Calculations on the gas-phase dissociative ionization e⁻ + CF3CH2OCF2CHF2 → CHF2CF2OCH2 + CF3⁺ + 2 e⁻ (parent molecule: 1,1,2,2-tetrafluoroethyl 2,2,2-trifluoroethyl ether) with r2SCAN-D4//ωB97X-D3(BJ) yield an E_th (thermochemical, 0 K) of 12.85 eV. Calculations on the gas-phase dissociative ionization e⁻ + Ru(PhEt)(chd) → Ru(chd)⁺ + PhEt + 2 e⁻ (PhEt: ethylbenzene, chd: 1,3-cyclohexadiene) with B2GP-PLYP-D3(BJ)//ωB97X-D3(BJ) (remark: not checked against measurements) yield an E_th (thermochemical, 0 K) of 9.84 eV. With B2GP-PLYP-D3(BJ)//ωB97X-D3(BJ), we obtain for the gas-phase dissociative electron attachment e⁻ + Ir(allyl)2 → Ir(allyl)⁻ + allyl (remark: not checked against measurements) an E_th (thermochemical, 0 K) of 2.86 eV. With B2GP-PLYP-D3(BJ)//ωB97X-D3(BJ), we obtain for the gas-phase electron-impact dissociative ionization ReOBr + e⁻ → Br⁺ + ReO + 2e⁻ (remark: not checked against measurements; a ground state's spin is unsure; lacks the spin-orbit correction) an E_th (thermochemical, 0 K) of 15.95 eV. With r2SCAN-D4//ωB97X-D3(BJ), we obtain for the gas-phase dissociative electron attachment e⁻ + HfCp(NMe2) → Hf(NMe2) + Cp⁻ (remark: not checked against measurements) an E_th (thermochemical, 0 K) of 2.48 eV. Calculations on dissociative electron attachment to gas-phase IrCl(CO) yielding Ir(CO)⁻ + Cl with r2SCAN-D4//ωB97X-D3(BJ) (remark: not checked against measurements; includes a large, rough spin-orbit shift) yield an E_th (thermochemical, 0 K) of 2.25 eV. With CCSD(T)//ωB97X-D3(BJ), we obtain for the gas-phase ion-pair formation e⁻ + Sn(OEt) → Sn⁻ + OEt⁺ (rearranged) + e⁻ (remark: not checked against measurements) an E_th (thermochemical, 0 K) of 8.27 eV. With B2GP-PLYP-D3(BJ)//ωB97X-D3(BJ), we obtain for the gas-phase ion-pair dissociation e⁻ + SnOF → SnO⁺ + F⁻ + e⁻ (remark: not checked against measurements) an E_th (thermochemical, 0 K) of 9.17 eV. Calculations on the gas-phase dissociative electron attachment e⁻ + GaH2(SMe) → GaH(SMe)⁻ + H with ωB97M-V//ωB97X-D3(BJ) (remark: not checked against measurements) yield an E_th (thermochemical, 0 K) of 1.61 eV. With PBE0-D3(BJ)//ωB97X-D3(BJ), we obtain for the gas-phase ion-pair dissociation e⁻ + AlFBr → AlF⁺ + Br⁻ + e⁻ (remark: not checked against measurements) an E_th (thermochemical, 0 K) of 8.69 eV. With r2SCAN-D4//ωB97X-D3(BJ), we obtain for the gas-phase dissociative ionization e⁻ + Si(CH2Ph)Cl3 → SiCl3 + CH2Ph⁺ + 2 e⁻ (remark: not checked against measurements) an E_th (thermochemical, 0 K) of 10.44 eV. Calculations on the gas-phase electron-impact dissociative ionization SiCl₂(C₂H₄) + e⁻ → Cl⁺ + SiCl(C₂H₄) + 2e⁻ with CCSD(T)//ωB97X-D3(BJ) (remark: not checked against measurements) yield an E_th (thermochemical, 0 K) of 17.49 eV.